AlPd₂Ti₂Sb (I4̄2d) by HSE06 => computed band gap 0.88 eV
PtCo₂ (Pnma) by PBEsol+SOC => net moment 1.29 μB per atom
CuZrLa (Cmcm) by MACE-MPA-0 (machine-learned potential) => volume 23.8 Å³ per atom
Ag₂Mg₄Sr(001) surface (P4₂/mnm), 4.6 Å film by HSE06 (remark: doubtful: it includes the strain energy of another functional's geometry) => surface energy 0.77 J/m²
Pt₂VMoSe₈ (P2), nanosheet, 1 layer by r2SCAN+rVV10 (remark: doubtful) => largest spin moment on one atom 1.506 μB
IrNbSr(100) surface (P4/nmm), 11.3 Å film by r2SCAN+D3(BJ) => density of states within about 0.2 eV of the Fermi level 1.008 states/eV per atom
MoTa₇(112̄0) surface (R3̄m), 9.2 Å film by r2SCAN => computed band gap 0.00 eV
Sc3GaAl4N8 (Cm), neutral Sc interstitial, 32-atom cell, from the pure elements by r2SCAN+rVV10 => defect formation energy 5.16 eV
ZnSc₂O₄ (Fd3̄m), lead dopant on a scandium site (Pb_Sc), 1 in 8 by HSE06 (remark: doubtful) => net spin moment of the cell 0.000 μB, largest spin moment on one atom 0.000 μB
Be2Zn4SeTe5 (Cm), Al substituting for Zn (site 4 of 4), 1 in 12 by r2SCAN (remark: doubtful) => substitution energy 1.47 eV
Cs4RbCuSb2 (R-3m), neutral Sb vacancy, 32-atom cell, from the pure elements by LDA (remark: doubtful: it includes the strain energy of another functional's geometry) => defect formation energy 3.28 eV
RhNaRb₂Br₆ (P3̄m1), neutral rubidium vacancy (V_Rb), 30-atom cell by r2SCAN => net spin moment of the cell 1 μB, largest spin moment on one atom 0.213 μB
6R-tantalum(IV) selenide (R3m), tin dopant on a tantalum site (Sn_Ta) (site 2 of 2), 1 in 8 by LDA => density of states within about 0.4 eV of the Fermi level 0.516 states/eV per atom
Zr₂Hf₆N (Fm3̄m) by PBEsol => lowest optical phonon at the zone centre (negative if imaginary) 48.61 cm⁻¹
Sn₄CuAu₃ (P3̄m1), antimony dopant on a tin site (Sb_Sn) (site 1 of 4), 1 in 24 by r2SCAN => lattice constant a 4.311 Å, lattice constant c 21.74 Å, mean distance from the doped site to its 6 nearest neighbours 2.817 Å, change in volume per atom 0.241 %
CaPdBi (Pnma), (100) surface, 14.8 Å film by PBEsol => work function 3.96 eV
La4Co3NiO10 (P-1) by r2SCAN => net moment 0.39 μB per atom
Ga₆Au₃Sr₂(101̄0) surface (P6̄2m), 6.8 Å film by r2SCAN+rVV10 => density of states within about 0.2 eV of the Fermi level 0.385 states/eV per atom
YBiO4 (P2/c), (001) surface, 10.9 Å film by HSE06 => computed smallest direct gap 2.732 eV
Mo₃Nb₂ (C2/m) by PET-OMat-S (machine-learned potential) (remark: without LO-TO splitting) => top optical phonon 243 cm⁻¹
LuLiTe₂ (P3̄m1), neutral tellurium vacancy (V_Te), 36-atom cell by r2SCAN (remark: doubtful: the moment doesn't fit the electron count, so bands are partly filled on this k-mesh) => net spin moment of the cell 0.786 μB, largest spin moment on one atom 0.062 μB
Pb₇S₅SeTe (Cm), neutral sulfur vacancy (V_S) (site 3 of 5), 42-atom cell, from the pure elements by optPBE-vdW (remark: doubtful: it includes the strain energy of another functional's geometry) => defect formation energy 2.36 eV
CrTa₅ (Cmmm), neutral tantalum vacancy (V_Ta) (site 3 of 3), 24-atom cell, Ta-rich by r2SCAN => defect formation energy 2.93 eV
PbMgSSe(112̄0) surface (P6̄m2), 9.9 Å film by PBEsol => ionization potential 5.07 eV
MgCaBa (I4mm), zinc dopant on a magnesium site (Zn_Mg), 1 in 9 by r2SCAN+SOC => density of states within about 0.4 eV of the Fermi level 1.015 states/eV per atom
ScRhPtIn (I-4m2) by r2SCAN => computed band gap 0.00 eV
CdY₂Se₄ (I4₁/amd), phosphorus dopant on a selenium site (P_Se), 1 in 16 by N12 (remark: doubtful) => net spin moment of the cell 0.311 μB, largest spin moment on one atom 0.065 μB
AgYMg₄ (Pmma), calcium dopant on a magnesium site (Ca_Mg) (next to 2 Ag, 8 Mg and 2 Y), 1 in 16 by PBEsol => density of states within about 0.4 eV of the Fermi level 0.553 states/eV per atom
Ag3PSe4 (Pmn21), Ge substituting for P, 1 in 4 by HSE06 (remark: doubtful: it includes the strain energy of another functional's geometry) => substitution energy 0.14 eV
Ag2Co6CuIrAl6 (I4mm) by LDA => net moment 0.43 μB per atom
Pt₃Cr (I4/mmm), nickel dopant on a platinum site (Ni_Pt) (site 1 of 2), 1 in 24 by PBEsol (remark: doubtful) => net spin moment of the cell 0.238 μB
Na2YbCdSb2 (Pmc21), Ag substituting for Cd, 1 in 4 by r2SCAN (remark: doubtful; 4f moments left out) => net spin moment of the cell 0.012 μB, largest spin moment on one atom 0.001 μB